Calculated properties

Calculations on Zn4CdS4Te in R3m with PBE+D3(BJ) (remark: doubtful: it includes the strain energy of another functional's geometry) yield a formation energy of -0.61 eV per atom.
With DFT (PBE), we obtain for Ba6SiGeO10 in I-42m a formation energy of -2.67 eV per atom.
With DFT (PBE), we obtain for Sn6WMo2 in C222 a formation energy of 0.30 eV per atom.
With DFT-LDA, we obtain for MgCd2ZnO4 in P3m1 (remark: doubtful: it includes the strain energy of another functional's geometry) a formation energy of -1.76 eV per atom.
With DFT (PBEsol), we obtain for GaAlInYO6 in R3 a formation energy of -2.57 eV per atom.
Calculations on Sn2Si6C7Ge in P3m1 with PET-OMAD-S (machine-learned potential) yield a formation energy of 0.21 eV per atom.
With PET-OMAD-S (machine-learned potential), we obtain for Hf3Sc in P63/mmc a formation energy of -0.01 eV per atom.
Calculations on ordered Sn0.375Si0.625 in Amm2 with r2SCAN+rVV10 (remark: doubtful: it includes the strain energy of another functional's geometry) yield a formation energy of 0.16 eV per atom.
Calculations on SnCs2GeBrCl5 in Pmmm with PBE+D3 yield a formation energy of -1.55 eV per atom.
Calculations on Sn2Rb2O3 in R-3m with MACE-MPA-0 (machine-learned potential) yield a formation energy of -1.55 eV per atom.
With vdW-DF-cx, we obtain for MoReS4 in Cm (remark: doubtful: it includes the strain energy of another functional's geometry) a formation energy of -0.79 eV per atom.
With DFT (PBEsol), we obtain for Nb3Na2KS9 in P3m1 (remark: doubtful: it includes the strain energy of another functional's geometry) a formation energy of -0.89 eV per atom.
With r2SCAN meta-GGA, we obtain for AlInSc2N4 in R-3m a formation energy of -1.34 eV per atom.
With PBE+D4, we obtain for a two-dimensional structure of ordered Mg0.75Cd0.25I2 (remark: doubtful: it includes the strain energy of another functional's geometry) a formation energy of -1.22 eV per atom.
With DFT (PBEsol), we obtain for a two-dimensional structure of CrAsS4 (remark: not the ground state) a formation energy of -0.27 eV per atom.
With DFT (PBEsol), we obtain for Ag2PdSn in P21/m a formation energy of -0.22 eV per atom.
With optB88-vdW, we obtain for Al6As5P in Cm (remark: doubtful: it includes the strain energy of another functional's geometry) a formation energy of -0.64 eV per atom.
With DFT-LDA, we obtain for CoYO3 in R-3c a formation energy of -2.70 eV per atom.
Calculations on a sheet of ScGe2SbS5 in P3m1 (1 layer) with revTPSS (remark: doubtful: it includes the strain energy of another functional's geometry) yield a formation energy of -0.70 eV per atom.
Calculations on PdPt3S3Te in Pm with DFT (PBE) (remark: doubtful: it includes the strain energy of another functional's geometry) yield a formation energy of -0.25 eV per atom.
With DFT (PBE), we obtain for Os2P2NCl in Pc (remark: doubtful: it includes the strain energy of another functional's geometry) a formation energy of 0.14 eV per atom.
Calculations on Ge2TiSiN4O2 in P1 with DFT (PBEsol) yield a formation energy of -1.22 eV per atom.
Calculations on ordered Ba0.5Sr0.5Bi3 in P4/mmm with r2SCAN meta-GGA (remark: doubtful: it includes the strain energy of another functional's geometry) yield a formation energy of -0.47 eV per atom.
Calculations on W2KRbO6 in Fm-3m with DFT (PBEsol) yield a formation energy of -2.18 eV per atom.